Calculated properties

HSEsol run on Y2ScN3 (P-3m1, no. 164), (11-20) face, 8.4 Å thick finished: computed smallest direct gap = 1.019 eV
r²SCAN run on CaPt4Ag (F-43m, no. 216) finished: density of states within about 0.4 eV of the Fermi level = 0.506 states/eV per atom
EAM (force field) run on CoNiAl6 (R3m, no. 160) finished: shear modulus (Hill average) = 29.80 GPa, Young's modulus (Hill average) = 78.31 GPa, elastic constant C11 = 143.0 GPa, elastic constant C12 = 67.15 GPa, elastic constant C13 = 49.45 GPa, elastic constant C33 = 68.73 GPa
GGA-PBEsol run on Co4Pd3 (Immm, no. 71), (1 0 0) face, 3.9 Å thick finished: mean distance to the nearest neighbour = 2.425 Å, distance between the film's outermost nuclei = 2.709 Å, shortest distance between two atoms = 2.243 Å
LDA run on U2Pt2In (P42/mnm), (100) surface, 14.8 Å film finished: work function = 3.64 eV
rVV10 run on CaMnIrGe2 (I-4m2), (100) surface, 6.0 Å film finished: density of states within about 0.2 eV of the Fermi level = 0.537 states/eV per atom, spin polarisation near the Fermi level = -6.00 %, largest spin moment on one atom = 3.205 μB
DD-r²SCANH run on Zn8S3Te5 (Pm), neutral Zn vacancy (site 8 of 8), 32-atom cell (remark: doubtful: the moment doesn't fit the electron count, so bands are partly filled on this k-mesh) finished: computed widest gap near the Fermi level = 1.337 eV, computed gap between filled and empty levels = 0.000 eV, net spin moment of the cell = 0.500 μB, largest spin moment on one atom = 0.235 μB
r²SCAN run on Zr3Ni4As2Sb2 (I-42m, no. 121) finished: energy of formation = -0.75 eV per atom
optPBE-vdW run on TaNiGa (P-6m2, no. 187), (11-20) face, 10.3 Å thick finished: work function = 4.86 eV
r²SCAN run on FrZnI3 (Cmc2_1, no. 36), (0 1 0) face, 22.1 Å thick finished: computed band gap = 3.60 eV
GGA-PBEsol run on BaRh2Sb (R-3m, no. 166), (11-20) face, 4.5 Å thick finished: density of states within about 0.2 eV of the Fermi level = 0.967 states/eV per atom
r²SCAN+rVV10 run on ordered Sn0.2Ge0.8 (C2/m, no. 12), neutral Ge-site vacancy (site 3 of 4), 30-atom supercell, Sn-rich conditions finished: defect formation energy = 2.32 eV